gas-phase oxygen transfer TaHCp2 + N2O → TaH(O)Cp2 + N2; ωB97X-D3(BJ); Hirshfeld charge of Ta in the first reactant: 0.24 e; d(N–O) of the reacting bond in the second reactant: 1.18 Å; MBO(N–O) for the reacting bond in the second reactant: 1.74; Hirshfeld charge of the reacting N atom in the second reactant: 0.22 e